Formula; Space group; Case; Functional; Remark; Result; experiment
KY2AgO4; P-3m1, no. 164; temperature: 300; Boltzmann equation in r2SCAN; -; "orientationally averaged κ_lat at 300 K from r2SCAN 8.3 W/mK; minimum principal component of κph(300 K) from the BTE at the r²SCAN level 4.88 W/mK; highest-to-lowest directional ratio of lattice thermal conductivity κl at 300 K obtained by solving the BTE with r2SCAN force constants 2.04; mean phonon Γ/ω at 300 K (r2SCAN BTE) 2.11 %; relative coherence contribution to the lattice thermal conductivity at 300 K (BTE, r2SCAN) 2.01 %"; -
M'-fergusonite ErTaO4; -; temperature: 300; Boltzmann equation in r2SCAN; -; "orientationally averaged κ_lat at 300 K from r2SCAN 6.5 W/mK; minimum principal component of κph(300 K) from the BTE at the r²SCAN level 4.45 W/mK; highest-to-lowest directional ratio of lattice thermal conductivity κl at 300 K obtained by solving the BTE with r2SCAN force constants 1.88; mean phonon Γ/ω at 300 K (r2SCAN BTE) 2.00 %; relative coherence contribution to the lattice thermal conductivity at 300 K (BTE, r2SCAN) 4.94 %"; -
ZnGa2SnN4; Pc, no. 7; temperature: 300; Boltzmann equation in r2SCAN; -; "orientationally averaged κ_lat at 300 K from r2SCAN 62.6 W/mK; minimum principal component of κph(300 K) from the BTE at the r²SCAN level 60.50 W/mK; highest-to-lowest directional ratio of lattice thermal conductivity κl at 300 K obtained by solving the BTE with r2SCAN force constants 1.10; mean phonon Γ/ω at 300 K (r2SCAN BTE) 0.36 %; relative coherence contribution to the lattice thermal conductivity at 300 K (BTE, r2SCAN) 0.21 %"; -
CuInCr4S8; F-43m; temperature: 300; Boltzmann equation in r2SCAN; without scattering by spins; "orientationally averaged κ_lat at 300 K from r2SCAN 12.5 W/mK; minimum principal component of κph(300 K) from the BTE at the r²SCAN level 12.47 W/mK; highest-to-lowest directional ratio of lattice thermal conductivity κl at 300 K obtained by solving the BTE with r2SCAN force constants 1.00"; -
Mg2W3O8; P6_3mc, no. 186; temperature: 300; Boltzmann equation in r2SCAN; -; "orientationally averaged κ_lat at 300 K from r2SCAN 19.8 W/mK; minimum principal component of κph(300 K) from the BTE at the r²SCAN level 11.37 W/mK; highest-to-lowest directional ratio of lattice thermal conductivity κl at 300 K obtained by solving the BTE with r2SCAN force constants 2.12; mean phonon Γ/ω at 300 K (r2SCAN BTE) 0.72 %; relative coherence contribution to the lattice thermal conductivity at 300 K (BTE, r2SCAN) 1.29 %"; -
Sc2O3; R-3c, no. 167; temperature: 300; Boltzmann equation in r2SCAN; -; "orientationally averaged κ_lat at 300 K from r2SCAN 15.8 W/mK; minimum principal component of κph(300 K) from the BTE at the r²SCAN level 15.73 W/mK; highest-to-lowest directional ratio of lattice thermal conductivity κl at 300 K obtained by solving the BTE with r2SCAN force constants 1.01; mean phonon Γ/ω at 300 K (r2SCAN BTE) 1.38 %; relative coherence contribution to the lattice thermal conductivity at 300 K (BTE, r2SCAN) 2.99 %"; Sc2O3 (Ia-3): thermal conductivity 18 W/(m K) (single crystal, undoped)